compound  symmetry  system  theory  spin-up minus spin-down electron count in the atom's Voronoi cell [electrons]
diamond cubic Si  Fd-3m  interstitial As, charge 0, spin 1/2, about Cs symmetry, nucleus: Si with 1 As at 2.27 Å and 3 Si at 2.28 to 2.37 Å, 2.27 Å from the atom with the most spin  r2SCAN on HSE06 geometries  0.065